{"compound": "Ir-site Si at the [1-10] symmetric tilt Σ3 (112) grain boundary in CsCl-type IrAl", "system": "1 solute atom per 0.88 nm²", "method": "r²SCAN", "remark": "not checked against measurements", "min E_seg vs. substitutional solute in bulk IrAl (E_seg < 0: segregation favored) [eV]": -1.14}
{"compound": "S substituting for Ir at the metastable form of the coincidence interface of IrAl(110) with O-terminated α-quartz SiO2(0001)", "system": "substitutional solute on the Ir sublattice at 0.1 Å from the interfacial plane, 1.27 nm² per solute, 10:6 supercell matching, rotation 0°, in-plane strain in SiO2 of 1.4% and -0.6%", "method": "r²SCAN", "remark": "not checked against measurements; an idealized interface, with no sites tried inside the SiO2; the partner has distorted; the clean interface may be only metastable; the host has moments that may be an artifact; the solute relaxes over 1 Å off that site", "bulk-to-segregation-site energy difference for the solute, substitutional in bulk IrAl as reference (negative = exothermic segregation) [eV]": -4.48}